Calculated properties

Calculations on ordered Ge1.75Si0.25C in P3m1, no. 156 with DFT (r2SCAN) yield a lattice parameter along the a axis of 3.436 Å and a c-axis lattice parameter of 17.69 Å.
With PET-OMat-S+D3(BJ) (machine-learned potential), we obtain for Hg substituting for Al in In2GaAl2As5 in I-4m2 (1 in 6) a substitutional energy of 1.51 eV.
With MACE-MPA-0 (machine-learned potential), we obtain for the (111) surface plane of L12 Mn3Sb in Pm-3m, no. 221 (4.3 Å thick film) a surface formation energy of 1.02 J/m^2.
With r2SCAN+rVV10, we obtain for a neutral Fe monovacancy (8-fold site) in Co4Fe3Si in I4/mmm, no. 139 (32-atom cell, μi = μi(pure element)) (remark: doubtful: it includes the strain energy of another functional's geometry) a formation enthalpy of 2.21 eV.
Calculations on HgGa7P4As4 in P1, no. 1 (pair in the close arrangement) with DFT (PBEsol) yield a defect pairing energy (negative when pairing is favourable) of -0.139 eV.
With TM, we obtain for a sheet of InSiTe3 in C2/m (2 layers) an EA of 4.40 eV.
Calculations on a neutral Li vacancy in LiYW2O8 in P2/c (48-atom cell) with r2SCAN+D3(BJ) yield a total spin magnetic moment of the cell of 1 Bohr magnetons and a maximum site-projected spin moment of 0.240 Bohr magnetons.
With DFT (r2SCAN), we obtain for the (100) surface plane of Pd5V in Cmmm, no. 65 (3.8 Å thick film) a surface formation energy of 1.73 J/m^2.
With DFT (PBEsol), we obtain for the (101) surface plane of PtRh4Ti5 in P4/mmm, no. 123 (5.7 Å thick film) a workfunction of 4.21 eV.
Calculations on a neutral Ga-on-Sn antisite in MgGaSnN3 in Cc (36-atom cell, from the pure elements) with r2SCAN+D3(BJ)-ATM+SOC (remark: doubtful: it includes the strain energy of another functional's geometry) yield a formation enthalpy of 0.73 eV.
With DFT (r2SCAN), we obtain for Al substituting for In (12-fold site) in LaAuIn5 in P4/mmm (1 in 20) a DOS within ~0.4 eV of EF of 0.414 states/eV per atom.
With hybrid DFT (HSE06), we obtain for Tl3OAt in P63/mmc a mean atomic volume of 31.2 Å3/atom.
Calculations on a neutral vanadium monovacancy in V2NbC2 in R-3m, no. 166 (35 atoms/cell) with WC yield a DOS within ~0.4 eV of EF of 0.541 states/eV per atom.
Calculations on a Bi substitutional on Mo (site 2 of 2) in TaMo2VS8 in Pmm2, no. 25 (on 1 of 4 sublattice sites) with optB88-vdW yield a DOS within ~0.4 eV of EF of 0.457 states/eV per atom.
Calculations on a neutral As monovacancy in GaPt5As in P4/mmm, no. 123 (28 atoms/cell) with DFT (PBEsol) yield a DOS within ~0.4 eV of EF of 0.575 states/eV per atom.
With DFT-LDA, we obtain for the (100) surface plane of CrWB in Pnma, no. 62 (8.8 Å thick film) (remark: doubtful: it includes the strain energy of another functional's geometry) a surface formation energy of 3.92 J/m^2.